Computed values

* YbPtInGa (Pnma): DFT-r2SCAN V/N 20 Å³ per atom
* Y23HfTaMo3O48 (P1): DFT-r2SCAN elastic shear modulus 73 GPa, modulus of elasticity in tension 190 GPa
* monoclinic tricalcium phosphate (P21/c, no. 14): DFT-r2SCAN volumetric mass density 3.06 g/cm³, E_hull (compound itself excluded from the hull) 19 meV per atom, cohesion energy 5.87 eV atom⁻¹; vs measured: Ca3(PO4)2 (phase not stated): cohesive energy 7278 kJ/mol (298 K, enthalpy of atomisation at 298.15 K); Ca3(PO4)2 (whitlockite, R3c): density 3.14 g/cm³ (298 K)
* monoclinic Ba5LaTh25P32 (P2/m, no. 10): DFT-r2SCAN volumetric mass density 7.33 g/cm³, cohesion energy 5.95 eV atom⁻¹, density of states at the Fermi level 0.417 per eV per atom
* Ag7Al2 (P-3m1): DFT-r2SCAN V/N 17 Å³ per atom
* SnGe2Si (I-42d), (100) surface: DFT-r2SCAN γ_surf 1.0 J/m^2
* RbSr2NCl2 (P-3m1): r2SCAN+rVV10 V/N 26 Å³ per atom
* orthorhombic titanyl sulfate (Pnma, no. 62): DFT-HSE06 calculated bandgap 3.8 eV
* tetragonal Eu3GaO (I4/mcm, no. 140): DFT-r2SCAN volumetric mass density 7.42 g/cm³, cohesion energy 3.91 eV atom⁻¹, density of states at the Fermi level 1.16 per eV per atom
* Ba2BiScO6 (Fm-3m): DFT-HSE06 calculated Eg (direct) 3.49 eV
* rhombohedral selenium monosulfide (R-3, no. 148): DFT-r2SCAN calculated Eg (direct) 1.86 eV
* trigonal AlGeTe (P3m1, no. 156): r2SCAN+rVV10 net spin moment 0.0 μB/atom